DFT results

DFT (PBEsol) run on TiMoSi2 [Immm] finished: bulk modulus = 177 GPa
EAM (force field) run on Pt4Cu3 [R3] finished: bulk modulus = 210 GPa
PET-OMat-S (machine-learned potential) run on Mg2Mn2S3Se [R3m] (remark: not the ground state) finished: bulk modulus = 55 GPa
SevenNet-0 (machine-learned potential) run on CuAlSSe [Cc] finished: bulk modulus = 68 GPa
DFT (PBEsol) run on CaCu2Sn2 [C2/m] finished: bulk modulus = 70 GPa
DFT (r2SCAN) run on RbPN2 [Fd-3m] finished: bulk modulus = 186 GPa
DFT (PBEsol) run on SnGeSeTe [R3m] finished: bulk modulus = 44 GPa
DFT-LDA run on TaW2Mo [F-43m] finished: bulk modulus = 297 GPa
PET-OMat-S (machine-learned potential) run on ordered MgIn0.5Al1.5O4 [R-3m] finished: bulk modulus = 162 GPa
PET-MAD-S 1.6 (machine-learned potential) run on TiSi4C5 [I-4] finished: bulk modulus = 204 GPa
PET-OMAD-S (machine-learned potential) run on alpha-osmium tetraphosphide finished: bulk modulus = 162 GPa
DFT (PBEsol) run on Ba2TaSnO6 [Fm-3m] finished: bulk modulus = 141 GPa